Simulation summary

Calculations on the amorphous HfO2–crystalline Mo3Nb interface, with 4.5 interfacial O atoms per nm² with DFT (r2SCAN) (remark: a learned potential made the glass; this method failed its lab check) yield an effective work function (EWF) of 4.171 eV. Calculations on largely disordered Y3Tl on amorphous HfSiO4 with DFT (r2SCAN) (remark: a learned potential made the glass; this method failed its lab check) yield an effective work function (EWF) of 3.532 eV.